Within r2SCAN+rVV10, Rb2MgTe2 [#72] is found to have a mean atomic volume of 40.2 A^3/atom.